DFT results

We ran rev-vdW-DF2 on Ir substituting for one Si atom 5.1 Å below the Si-terminated (021) surface of TiSi2 in the C49 structure (axes a < c < b) (remark: this method missed its lab check on pure metals; the real surface would probably be partly covered by its own adatoms) and found that its substitution energy E_sub (Ir on the Si site, elemental solid reference states) is 0.21 eV.

We ran RPBE on rescaled rev-vdW-DF2 geometries on substitutional Sn at the Ti site 3.8 Å below the Si/Ti-terminated Ti5Si3(0001) surface (remark: the same calculation in rev-vdW-DF2 missed its lab check on pure metals) and found that its formation energy of substitutional Sn on the Ti site (relative to bulk solid α-Sn and Ti) is 2.80 eV.